Calculated properties

- the reaction HfCpN* + H* → HfN* + CpH* on Hf/N-terminated HfN(100): RPBE//rev-vdW-DF2 (remark: this method puts whole depositions too far uphill) ΔE_rxn (species adsorbed separately) 1.43 eV
- H2O(a) + O(a) → 2 OH(a) step at the rhodium (100) surface: RPBE//rev-vdW-DF2 (remark: not checked against measurements) ΔE_rxn (species adsorbed separately) -0.29 eV
- Si(100)-(2×1):F with one F per dimer atom, etch step (*Si)2(*SiF)Si• + SF4(g) → (*Si)2(*SiF)SiF + SF3(g) (the dangling bond taking F from SF4), 1.18 nm² cell: HSE06-D3(BJ)//r²SCAN+rVV10 with a CCSD(T) cluster correction (remark: not checked against measurements; a structure isn't fully relaxed) net energy change from isolated reactants to isolated products -1.60 eV, desorption energy of the gas-phase product 0.13 eV
- hydrogen-passivated (2×1) reconstruction of the germanium (001) surface, outside the reaction site, reaction SnH2* → Sn* + H2(g) (elimination from an adsorbed fragment; the group's H leaves with one of its own H atoms) bridging neighbouring atoms of two dimers in one row (Ge and Ge), 2.56 nm² cell: r²SCAN+rVV10 (remark: not checked against measurements) reaction energy to the separated products 0.05 eV, ΔE_rxn (adsorbed products, before desorption) 0.41 eV
- H transfer to the surface (Si3H8* → SiH3SiHSiH3* + H*) on the Si-terminated (112) slab of tetragonal MoSi2 with a preadsorbed I layer of 5.6 atoms nm⁻², 1.24 nm² cell: r²SCAN+rVV10//rev-vdW-DF2 (remark: not checked against measurements; the surface itself rearranges; the layer rearranges into a higher form than its reference, and a lower one may exist; the search may have missed a lower arrangement of the layer) ΔE_rxn (species adsorbed separately) -0.14 eV
- H atom transfer from adsorbed Ni(CH2CHCH2) to the Al-terminated Ni2Al3(10-11) surface, leaving Ni(CH2CHCH)*: rev-vdW-DF2 (remark: this method puts whole depositions too far uphill) ΔE_rxn (species adsorbed separately) 0.05 eV
- decomposition of adsorbed SiClN(C(CH3)(NCH3))(CH3) to adsorbed N,N'-dimethylacetamidinate and adsorbed SiCl over the Co/Si-terminated (110) surface of CoSi2, Me-amd: N,N'-dimethylacetamidinate: RPBE//rev-vdW-DF2 (remark: not checked against measurements) ΔE_rxn (species adsorbed separately) -0.93 eV
- the reaction cyclo[C(CH)CCCCH(O)]* → CHC(C)CH(O)CC* on Ir(100): optB88-vdW//rev-vdW-DF2 (remark: not checked against measurements) ΔE_rxn (species adsorbed separately) -0.20 eV
- reaction CHC* → CH* + C* on Al/Cu-terminated η2-CuAl(001) (axes b < c < a): optB88-vdW//rev-vdW-DF2 (remark: not checked against measurements) ΔE_rxn (species adsorbed separately) 0.17 eV
- β-ZrF4(100) with one added ZrF4 unit, ligand transfer F* + AlCl(CH3)2 → CH3* + AlFCl(CH3), which hands CH3 to the added Zr atom (originally bonded to 6 F), 1.54 nm² cell: r²SCAN+rVV10 (remark: not checked against measurements; a surface atom is also pulled from its site; the product has a lower form) energy of reaction between the separated reactants and the separated products 1.39 eV, E_des of the gaseous product 2.86 eV
- *AlCl → *Al + *Cl on the mixed Al/Ru-terminated RuAl(110) surface: RPBE//rev-vdW-DF2 (remark: this method puts whole depositions too far uphill) ΔE_rxn (species adsorbed separately) 0.73 eV
- SiH4* dissociation to SiH3* + H* on the Co/Si termination of CoSi(100), EtCp-precovered at 1.9 nm⁻², 1.56 nm² cell: RPBE//rev-vdW-DF2 (remark: not checked against measurements; it may split as it lands) ΔE_rxn (species adsorbed separately) -0.16 eV